When Y2Mn2O7 [Fd-3m] (spins alternating (001) planes) is calculated with DFT-PBEsol, the crystal density is 5.557 g/cc and the mean distance to the closest neighbouring atom is 1.965 Å. We ran DFT-PBEsol on spinel NiCr2O4 [Fd-3m] (-0.75% [001] uniaxial strain) and found that its crystal density is 5.431 g/cc, its mean distance to the closest neighbouring atom is 1.949 Å, its shortest bond length from Cr to its first coordination sphere is 1.960 Å, its longest Cr bond length in the first coordination shell is 1.964 Å and its average transverse strain is 0.328 %. Measurements on unstrained NiCr2O4 (spinel, Fd-3m) find a density of 5.27 g/cm³. When TlGaAs2 [P4/mmm] is calculated with DFT-PBEsol, the crystal density is 8.197 g/cc, the mean distance to the closest neighbouring atom is 2.875 Å, the cell length a is 4.066 Å, the cell length c is 5.194 Å and the avg. NN distance at the As site (12 neighbors) is 3.157 Å. When InBSb2 [Pmma] is calculated with rev-vdW-DF2, the crystal density is 5.778 g/cc, the mean distance to the closest neighbouring atom is 2.465 Å, the cell length a is 6.002 Å, the b-axis length is 3.578 Å, the cell length c is 9.880 Å and the avg. NN distance at the In site (3 neighbors) is 3.440 Å. When 1T-PdTe2 is calculated with rev-vdW-DF2, the crystal density is 8.104 g/cc, the mean distance to the closest neighbouring atom is 2.726 Å, the cell length a is 4.073 Å, the cell length c is 5.157 Å and the avg. NN distance at the Pd site (6 neighbors) is 2.726 Å. As measured, PdTe2 (P-3m1) has a density of 8.3 g/cm³ (Cd(OH)2 (C6) type, single crystal, X-ray density) and a = 4.036, c = 5.13 Å (CdI2 type, polycrystal). We ran DFT-r2SCAN on NaSrTa2O6 [Cmmm] and found that its crystal density is 7.456 g/cc, its mean distance to the closest neighbouring atom is 2.134 Å, its cell length a is 7.935 Å, its b-axis length is 7.952 Å, its cell length c is 4.013 Å and its avg. NN distance at the Ta site (6 neighbors) is 2.002 Å. We ran DFT-PBEsol on GeS [R3m] and found that its crystal density is 4.532 g/cc, its mean distance to the closest neighbouring atom is 2.563 Å, its cell length a is 3.759 Å, its cell length c is 9.407 Å and its avg. NN distance at the S site (6 neighbors) is 2.682 Å. Experimentally, GeS (amorphous) has a density of 3.31 g/cm³ (red-brown form, specific gravity). We ran DFT-PBEsol on Hf3VO8 [Immm] and found that its crystal density is 8.456 g/cc, its mean distance to the closest neighbouring atom is 1.988 Å, its cell length a is 6.248 Å, its b-axis length is 6.696 Å, its cell length c is 6.706 Å and its avg. NN distance at the V site (6 neighbors) is 1.956 Å.